* Al5RuCuCo2Pt (Cm), uniaxially strained by -1.5% along [010]: DFT (r2SCAN) density of states within about 0.2 eV of the Fermi level 0.542 states/eV per atom, energy relative to the unstrained cell 2.164 meV/atom, uniaxial stress, positive in tension -3.225 GPa
* GeTe (I4/mmm): DFT (LDA) density of states within about 0.2 eV of the Fermi level 0.273 states/eV per atom, mean Fermi velocity 8.015 10⁵ m/s